First-principles data

RP-type layered perovskite Ca2ZrO4, stress-free, space group Pbca, the ideal Ruddlesden-Popper cell's axes a ≤ b by PBEsol on r²SCAN+rVV10 geometries (remark: not checked against measurements) → site-averaged aa component of the Ca Born effective charge tensor 2.31 e, average Ca Born charge Z* parallel to b 2.31 e, mean Ca Born charge Z* parallel to the c axis 2.51 e, site-averaged aa component of the Zr Born effective charge tensor 5.69 e, average Zr Born charge Z* parallel to b 5.69 e, mean Zr Born charge Z* parallel to the c axis 4.88 e
CaTiO3 (perovskite, 8 f.u.) with Sc-for-Ti substitution (×2) and O vacancy (×1), lowest arrangement found, stress-free, space group P1, pseudocubic axes a ≤ b ≤ c by PBEsol on r²SCAN+rVV10 geometries (remark: not checked against measurements) → site-averaged aa component of the Ca Born effective charge tensor 2.43 e, average Ca Born charge Z* parallel to b 2.45 e, mean Ca Born charge Z* parallel to the c axis 2.50 e, site-averaged aa component of the Sc Born effective charge tensor 4.64 e, average Sc Born charge Z* parallel to b 4.54 e, mean Sc Born charge Z* parallel to the c axis 4.94 e
CaTiO3 perovskite, (111) film clamped to the lattice of SrRuO3, space group Pc, pseudocubic axes a ≤ b ≤ c by PBEsol on r²SCAN+rVV10 geometries (remark: not checked against measurements) → site-averaged aa component of the Ca Born effective charge tensor 2.45 e, average Ca Born charge Z* parallel to b 2.45 e, mean Ca Born charge Z* parallel to the c axis 2.44 e, site-averaged aa component of the Ti Born effective charge tensor 6.61 e, average Ti Born charge Z* parallel to b 6.61 e, mean Ti Born charge Z* parallel to the c axis 6.33 e
CaZrO3 perovskite, (001) film at +3% biaxial strain, space group Cc, pseudocubic axes a ≤ b by PBEsol on r²SCAN+rVV10 geometries (remark: not checked against measurements) → site-averaged aa component of the Ca Born effective charge tensor 2.44 e, average Ca Born charge Z* parallel to b 2.44 e, mean Ca Born charge Z* parallel to the c axis 2.40 e, site-averaged aa component of the Zr Born effective charge tensor 5.54 e, average Zr Born charge Z* parallel to b 5.54 e, mean Zr Born charge Z* parallel to the c axis 5.68 e